Simulation summary

[DFT (PBEsol)] Nb₂MoO₈ (Cmm2, no. 35), (001) biaxial strain, ε_∥ = +3%, ε_⊥ = 0: calculated energy band gap = 1.15 eV
[hybrid DFT (HSE06)] PtCdIn (P4/nmm, no. 129): calculated energy band gap = 0.00 eV